DFT results

Compound, Symmetry, Case, Functional, Result
Pt₂MoCrTi₄, #123, in the unit cell of Ti₄CrMoCo₂, GGA-PBEsol, density of states N(E) averaged over approximately EF ± 0.2 eV 0.617 states/eV per atom; Hill shear modulus 84.55 GPa; Young's modulus (Voigt–Reuss–Hill average) 230.7 GPa; elastic constant C11 405.7 GPa; elastic constant C12 225.2 GPa; elastic constant C13 212.6 GPa
Ni₆PdCo₂Fe₃, #6, -, LDA, density of states N(E) averaged over approximately EF ± 0.4 eV 1.205 states/eV per atom; spin polarisation near the Fermi level -33.54 %; max. atomic spin moment ms 2.646 Bohr magnetons
Zn₂STe, #160, -, rev-vdW-DF2, lowest q = 0 optical phonon frequency ν_opt (minus sign if imaginary) 58.79 cm^-1
K3AlF6, Fm-3m, -1% biaxial strain in the (001) plane, HSEsol, calculated Eg^dir 8.534 eV